amorphous InGaZnO4 (a-InGaZnO4), Ga atom (bonded to 4 O; 3.73 Å from the defect) at an O vacancy holding one H (charge -1; as H on metal; the missing O was bonded to 2 Ga and 1 Zn; nearest metals Ga at 1.9 Å, Zn at 2.5 Å, Ga at 2.9 Å, Ga at 3.1 Å and In at 3.6 Å) by r²SCAN (remark: such values missed their lab check; a learned potential made the glass; metals trap two of the electrons, and in HSE06 such forms are almost never as stable as charge +1; includes a lasting rearrangement of the glass) -> ⁷¹Ga QCC (C_Q) 11.5 MHz, EFG tensor asymmetry 0.12
bare Cu(111), surface Cu atom (bonded to 9 Cu, and to Cl of the adsorbate; level with the adsorbate-free surface's top heavy atom; one of 3 alike) beside reacted SiHCl3 (split into Cl2HSi (on Cu) and Cl (on Cu)), coverage 1.14 per nm² by r²SCAN on r²SCAN+rVV10 geometries (remark: other products may be lower) -> initial-state Bader charge of Cu (no core hole) 0.13 e, atoms-in-molecules (AIM) charge on Cu with the core vacancy present and its charge counted 0.63 e, highest minus lowest initial-state Cu 2p3/2 core-level shift (CLS) among like atoms 0.08 eV
elementary step SiH3N(CH3)2* → N(CH3)2* + SiH3* over the Si termination of C49-TiSi2(021) indexed with a < c < b by r²SCAN+rVV10//rev-vdW-DF2 (remark: the same calculation in rev-vdW-DF2 missed its lab check; the surface itself rearranges; the barrier may be too low, as DFT didn't follow the whole path) -> transition-state energy relative to the adsorbed reactant 0.58 eV, TS energy vs. gas-phase reactant -0.79 eV
AlMe2(OiPr) adsorbed on Mo(110), with half a layer of O in threefold hollows (2×1), molecular adsorption, coverage 0.89 nm⁻² by rev-vdW-DF2 (remark: not checked against measurements; counts from the monomer, though the vapour can be largely dimers; at best metastable, as a reacted form is lower in r2SCAN+rVV10) -> adsorption energy E_ads (negative = exothermic) -2.15 eV
the first intermediate in the aqueous cleavage of the Si-N bond of Si(NH2)2(OH)-NHSiH3 (a cluster model of silicon nitride) by water (helped by H3PO4), 3 further explicit waters, etchant at 1 mol/L, associative path; at this point: adduct by B3LYP-D4/C-PCM -> length of the Si–N bond to the leaving group 1.731 Å
CN* → C* + N* on N-precovered Ru(0001) (5.9 N/nm²), in-plane cell area 1.02 nm² by r²SCAN+rVV10//rev-vdW-DF2 (remark: not checked against measurements) -> ΔE_rxn (species adsorbed separately) 0.57 eV
gas-phase TeO2 fragmenting into TeO and atomic oxygen by ωB97M-V//ωB97X-D3(BJ) (remark: not checked against measurements) -> bond dissociation energy at 0 K 3.57 eV
m-HfO2, Au_Hf, charge +2, spin 1/2, about C1 symmetry, nucleus: O with 3 Hf at 2.15 to 2.20 Å, with the most spin by HSE -> net p-electron spin within the atom's projector augmented-wave sphere 0.644 electrons
amorphous In-Ga-Zn oxide (In:Ga:Zn = 3:1:2), O atom (bonded to 3 In and 1 Zn at 2.04 to 2.25 Å), defect-free, quenched sample 2 by HSE06 on r²SCAN geometries (remark: such values missed their lab check; a learned potential made the glass) -> ¹⁷O C_Q -2.94 MHz
MoOF3 + SiH3F abstraction channel of the gas-phase MoOF4 + SiH3 reaction by PBE0-D3(BJ)//ωB97X-D3(BJ) (remark: the same calculation in ωB97M-V missed its lab check on transition metals' reaction enthalpies) -> reaction enthalpy ΔH_r (298 K) -183.8 kJ mol⁻¹
isolated Li atom on free-standing monolayer 1H-MoS2 with one Nb-for-Mo substitution by rev-vdW-DF2 on r²SCAN+rVV10 geometries (remark: not checked against measurements) -> out-of-plane migration barrier through the layer from the landing site 5.58 eV
In-Ga-Zn oxide (amorphous, 2:1:1 metal atomic ratio), In atom (neighbours O at 2.06, 2.09, 2.15, 2.22 and 2.57 Å; nearest metal Ga at 3.23 Å; 4.42 Å from the defect) at an O vacancy (charge +1; the missing O was bonded to 3 In and 1 Zn; nearest metals In at 2.0 Å, Zn at 2.1 Å, In at 2.3 Å, In at 2.3 Å and In at 3.7 Å) by LAK on r²SCAN geometries (remark: not checked against measurements; a learned potential made the glass; it may ionize in a larger cell; the isotropic part lacks core polarization; this form is never the stable one in HSE06) -> ¹¹⁵In isotropic hyperfine coupling constant 293 MHz, principal hyperfine parameter A_ii of ¹¹⁵In (smallest in magnitude) 287 MHz, intermediate-magnitude principal value of the ¹¹⁵In hyperfine tensor 287 MHz, largest-magnitude principal value of the ¹¹⁵In hyperfine tensor 305 MHz